Calculated properties

Q: What does HSE06 give for Hf2ZrGeO8 (Cmmm)?
A: The calculated smallest direct gap is 4.169 eV.

Q: What does r2SCAN give for CsKH2Cl4 (I422) (on the lattice of CsKH2Br4)?
A: The calculated smallest direct gap is 5.720 eV.